DFT results

1. Y2ZrN3 (No. 139), neutral Zr-site vacancy, 30-atom supercell: r2SCAN+D3(BJ)-ATM DOS within ~0.4 eV of EF 0.109 states/eV per atom
2. CaHf2Ni9 (No. 166), neutral Hf-site vacancy, 36-atom supercell, referenced to the pure elements: r2SCAN meta-GGA energy of formation 2.84 eV
3. KBaCoH6 (No. 216), K-site Eu, 1-in-8 replacement: DFT (PBEsol) cell parameter a 7.697 Å, average distance from the dopant site to its 12 nearest neighbors 2.598 Å, relative change in volume per atom -1.425 %
4. K2OsBr6 (Fm-3m), S substituting for Br, 16.7% S: DFT (PBEsol) reflectivity R(λ = 589 nm) 20.20 %, refractive index at 589 nm 1.832, refractive index at 193 nm 1.863, absorption index k at 193 nm 0.742